Computed values

Compound  Symmetry  Case  Method  Result
RbKSn2I6  R3  -  r²SCAN+rVV10  ρ 4.16 g/cm^3; cohesive energy of the solid 2.69 eV per atom
CdZnSiTe₄  No. 82  -  HSEsol  calculated band gap E_g 1.78 eV
SrNiTeO₆  No. 149  element: Ni  PBEsol+U+V (U and V by linear response)  PBEsol+U+V band gap 2.23 eV
MgFe₂SiN₄  No. 31  -  r2SCAN meta-GGA  V/N 11.0 A^3/atom